Simulation summary

## ScNi4Pt (Cmmm)
vdW-DF-cx results
remark: doubtful: it includes the strain energy of another functional's geometry
energy of mixing ΔE_mix (reference states: ScNi5 and ScPt5, both in space group P6/mmm): -59.41 meV atom⁻¹